Simulation summary

hydroxylated α-cristobalite SiO₂(101) (single silanols, 4.9 OH/nm²), band of the Mo-Cl stretch of Cl bonded to Mo (one mode per cell) at the reacting site after the step O-MoCl3(OH)* + H2O → O-MoCl2(OH)2* + HCl (earlier: MoCl5 binds at O-H and loses Cl as HCl, then H2O replaces the grafted group's Cl with OH, releasing HCl), 1.6 nm² supercell / rev-vdW-DF2 (remark: the product may have lower forms) / mean bond distance of the stretching bonds 2.278 angstrom